Calculated properties

r2SCAN+rVV10 gives the reaction Mg-O + H2O → Mg-OH + H-O of one molecule with one Mg-O bond in MgSiO3 in the amorphous state (at one 1.97 Å bond picked for a low transition state and for a low product, with the attacked Mg bonded to 4 O, and the leaving O to 1 Si and 2 Mg at angles of 91° and 141° to the bond, with the molecule beside it, before it reacts) (remark: a learned potential made the glass; other bonds change too) a Mg–O distance for the scissile bond (attacked to departing atom) of 1.94 Å, a distance from the molecule-derived O to the attacked Mg site of 2.10 Å, a separation of the migrating hydrogen from the molecule-derived oxygen of 0.98 Å and a leaving O–transferred H separation of 2.59 Å.